DFT results

- free-standing ML GaS containing one (CH)_S center: rev-vdW-DF2 most stable charge with Fermi level in mid gap -1 e
- substrate-free 1L-BiOCl with one adsorbed Cl atom: dielectric-dependent range-separated hybrid r²SCAN (remark: a charge is only barely stable) most stable charge with Fermi level in mid gap -1 e, highest stable charge 1 e, lowest stable charge -2 e
- atomic fluorine adsorbed on suspended monolayer 2H-MoS₂ subjected to 2% equibiaxial tension: r²SCAN+rVV10 most stable charge with Fermi level in mid gap 0.00 e